DFT results

[r2SCAN+rVV10] Hf₂ZrSiO₈ (space group Cmmm): computed smallest valence-to-conduction band gap at the same k-point = 3.135 eV
[HSE06@PBE] rhombohedral perovskite CsGeI₃: computed smallest valence-to-conduction band gap at the same k-point = 1.296 eV; vs observed: band gap 1.6 eV
[DFT-LDA] CsRbTeI₆ (space group F4̄3m), +1.5% uniaxial strain parallel to [001]: computed smallest valence-to-conduction band gap at the same k-point = 1.195 eV
[GW (G0W0 from LDA)] Al₃SbAs₂ (space group P3m1), shear strain of +6.75% between the [112̄0] and [11̄00] directions: computed smallest valence-to-conduction band gap at the same k-point = 0.577 eV
[HSE06+D3(BJ)] cubic perovskite CsCdF₃ (space group Pm3̄m): computed smallest valence-to-conduction band gap at the same k-point = 6.361 eV
[LAK] K3NaSe2O8 (space group P-3m1), on the lattice of K3NaS2O8: computed smallest valence-to-conduction band gap at the same k-point = 4.896 eV
[PBE+D3] SrSe (space group Fm3̄m), lattice fixed to that of CaSe: computed smallest valence-to-conduction band gap at the same k-point = 2.664 eV; vs observed: unstrained SrSe (NaCl structure, Fm-3m): smallest direct gap 4.47 eV (2 K, at X)
[GW (G0W0 from PBEsol)] Al₄PAs₃ (space group Pm): computed smallest valence-to-conduction band gap at the same k-point = 2.343 eV
[r2SCANh] Cs₂Cu₂TiSe₄ (space group P4₂/mcm), at 1.5 GPa: computed smallest valence-to-conduction band gap at the same k-point = 2.430 eV
[WC] Sr2ZrTiO6 (space group Pmm2), at 4 GPa: computed smallest valence-to-conduction band gap at the same k-point = 2.690 eV
[GW (G0W0 from PBE)] B3 ZnO, -1% isotropic strain within the (111) plane: computed smallest valence-to-conduction band gap at the same k-point = 1.689 eV; vs observed: unstrained ZnO (zinc blende, F-43m): band gap 3.27 eV
[HSE03] Ga₃PAs₂ (space group P3m1): computed smallest valence-to-conduction band gap at the same k-point = 1.548 eV
[revPBE] ScInO3 (space group R32), +2% biaxial strain in the (0001) plane, other dimensions held: computed smallest valence-to-conduction band gap at the same k-point = 2.879 eV
[GGA-PBE] BaCaZr₂O₆ (space group P4/mmm): computed smallest valence-to-conduction band gap at the same k-point = 3.511 eV
[GGA-PBE] brookite TiO2 (space group Pbca), -1% uniaxial strain along [001]: computed smallest valence-to-conduction band gap at the same k-point = 2.320 eV; vs observed: unstrained TiO2 (brookite, Pbca): band gap 3.0 eV
[r²SCAN] BaPbZr2O6 (space group P4/mmm): computed smallest valence-to-conduction band gap at the same k-point = 3.901 eV